First-principles data

Task: estimate the r²SCAN+rVV10 result for AbA-BcB-AbA-BcB-stacked 4-layer MoSe2 (sites labeled bottom to top, uppercase for anions and lowercase for cations) (remark: not checked against measurements).
Answer: interlayer binding energy (per interface) 21.69 meV/Å²

Q: What does DFT (LDA) give for a 5-layer stack of WSe2 in AbA BcB CbC BcB CaC stacking (sites lettered from the bottom, anions in capitals) (remark: not checked against measurements; the LDA lacks long-range dispersion)?
A: The interlayer binding energy (per interface) is 12.93 meV/Å².

Q: What does r²SCAN+rVV10 give for a 5-layer stack of BN in Ab Bc Ca Ab Ca stacking (sites labeled bottom to top, uppercase for anions and lowercase for cations) (remark: not checked against measurements)?
A: The interlayer binding energy (per interface) is 21.52 meV/Å².